Computed values

compound, symmetry, case, theory, remark, result, experiment
FePt2Ni, P4/mmm, +2.25% shear strain between [100] and [001], revPBE, -, density of states within about 0.2 eV of the Fermi level 0.784 states/eV per atom; mean Fermi velocity 3.670 10⁵ m/s; spin polarisation near the Fermi level -54.60 %; largest spin moment on one atom 3.256 μB, -
body-centered cubic vanadium, -, -, DFT-PBE, -, density of states within about 0.2 eV of the Fermi level 1.789 states/eV per atom; mean Fermi velocity 3.912 10⁵ m/s, -
B2 TaRu, Pm-3m, -, DFT-PBEsol, -, density of states within about 0.2 eV of the Fermi level 1.492 states/eV per atom; mean Fermi velocity 3.483 10⁵ m/s, -
V2W3, C2/m, "+3.6% uniaxial strain along [001], other dimensions held", DFT-PBE, -, density of states within about 0.2 eV of the Fermi level 0.629 states/eV per atom, -
CoSn, Pm-3m, -, WC, -, density of states within about 0.2 eV of the Fermi level 1.010 states/eV per atom; mean Fermi velocity 2.375 10⁵ m/s; spin polarisation near the Fermi level -61.73 %; largest spin moment on one atom 0.611 μB, -
ordered CdS0.5Se0.5, P4/mmm, +2% biaxial strain in the (001) plane, WC, doubtful, density of states within about 0.2 eV of the Fermi level 0.120 states/eV per atom, -
C15 ZrZn2, Fd-3m, -, SCAN, -, density of states within about 0.2 eV of the Fermi level 1.228 states/eV per atom, -
Ti, Fm-3m, -, r2SCAN+rVV10, -, density of states within about 0.2 eV of the Fermi level 1.553 states/eV per atom; mean Fermi velocity 3.524 10⁵ m/s; shear modulus (Hill average) 39.43 GPa; Young's modulus (Hill average) 106.2 GPa; elastic constant C11 138.8 GPa; elastic constant C12 104.2 GPa, "Ti (P63/mmc): shear modulus 43.8 GPa (293 K, isotropic aggregate); Ti (α, hcp, P63/mmc): Young's modulus 116 GPa (annealed)"
Ga2NP, P3m1, on the lattice of Al2NP, DFT (LDA), -, density of states within about 0.2 eV of the Fermi level 0.084 states/eV per atom, -
bismuth-V, -, -, LAK, -, density of states within about 0.2 eV of the Fermi level 0.610 states/eV per atom; mean Fermi velocity 14.25 10⁵ m/s, -
TiW2CN2, Amm2, -, DFT-r2SCAN, doubtful, density of states within about 0.2 eV of the Fermi level 0.045 states/eV per atom, -
Ti4C3N, R-3m, -, rSCAN, -, density of states within about 0.2 eV of the Fermi level 0.195 states/eV per atom, -
Cu2SiP2, Pmmm, at 20 GPa, DFT-r2SCAN, -, density of states within about 0.2 eV of the Fermi level 0.289 states/eV per atom, -
Al2B2N3Sb, Amm2, -, RPBE, -, density of states within about 0.2 eV of the Fermi level 0.165 states/eV per atom, -
PdNi6Al, P4/mmm, +1.6% biaxial strain in the (001) plane, DFT-PBEsol, -, "density of states within about 0.2 eV of the Fermi level 1.297 states/eV per atom; spin polarisation near the Fermi level -59.12 %; largest spin moment on one atom 0.526 μB; energy relative to the unstrained cell 3.447 meV/atom; mean in-plane stress, positive in tension 3.268 GPa", -
Ga2AlPSb2, P3m1, +2.25% biaxial strain in the (0001) plane, DFT-r2SCAN, -, "density of states within about 0.2 eV of the Fermi level 0.038 states/eV per atom; energy relative to the unstrained cell 10.22 meV/atom; mean in-plane stress, positive in tension 2.711 GPa", -
B2 AlIr, Pm-3m, -, DFT-PBEsol, doubtful, density of states within about 0.2 eV of the Fermi level 0.264 states/eV per atom, -
K2AuInI6, P4/mmm, -, WC, doubtful, density of states within about 0.2 eV of the Fermi level 0.114 states/eV per atom, -
PdNiSi, P-62m, -, DFT-PBE, -, density of states within about 0.2 eV of the Fermi level 0.238 states/eV per atom, -
AgCuAl, P3m1, +4.5% shear strain between [1-100] and [11-20], DFT (LDA), "doubtful: the k-mesh, or the interpolation on it, may be too coarse", density of states within about 0.2 eV of the Fermi level 0.293 states/eV per atom, -
ThLa, Pm-3m, -, DFT-PBEsol, -, density of states within about 0.2 eV of the Fermi level 2.082 states/eV per atom; mean Fermi velocity 3.572 10⁵ m/s, -
RuFe2Ni, P4/mmm, +1% uniaxial strain along [001], DFT-PBEsol, -, "density of states within about 0.2 eV of the Fermi level 1.296 states/eV per atom; mean Fermi velocity 2.196 10⁵ m/s; spin polarisation near the Fermi level -15.61 %; largest spin moment on one atom 2.269 μB; energy relative to the unstrained cell 0.958 meV/atom; uniaxial stress, positive in tension 1.958 GPa", -
AuSn2Sb2, C222, -, PBEsol+D3(BJ), "doubtful: the cells may differ in a second way, such as a distortion that only some of them made, so their differences needn't come from the stated change", density of states within about 0.2 eV of the Fermi level 0.472 states/eV per atom, -
ordered ZrS0.5Se0.5Te, P3m1, +4.5% shear strain between [11-20] and [1-100], PBE+D3(BJ), -, density of states within about 0.2 eV of the Fermi level 0.225 states/eV per atom; energy relative to the unstrained cell 5.428 meV/atom; shear stress 1.507 GPa, -